With r²SCAN, we obtain for Cu2InBS4 [I-42m] a shear modulus of 40 GPa and a Young's modulus of 106 GPa.